According to HSE06 ΔSCF on r2SCAN geometries, the C_O-H_i associate in m-HfO2 (charge -1, on the O site with 4 Hf at 2.14 to 2.25 Å, atom: Hf with 6 O at 2.05 to 2.33 Å, 1 C at 2.17 Å and 1 H at 2.17 Å, 2.2 Å from the defect) (remark: such values missed their lab check, which had only other elements; the frozen core may make Hf's shifts 10 to 20% too large) has a Hf 4f binding energy shift with respect to the pristine bulk of -0.88 eV.